Compound, Case, Method, Remark, NQCC C_Q for ¹⁷O [MHz], Electric field gradient asymmetry parameter
"In-Ga-Zn oxide (amorphous, 1:3:6 metal atomic ratio)", "O atom (bonded to 1 Ga and 2 Zn; 2.98 Å from the defect) at an O vacancy holding one H (charge +1; as H on metal; the missing O was bonded to 1 Ga and 3 Zn; nearest metals Zn at 1.8 Å, Zn at 1.9 Å, Zn at 2.3 Å, Ga at 2.8 Å and Zn at 3.3 Å)", r2SCAN, such values missed their lab check; a learned potential made the glass, 5.85, 0.24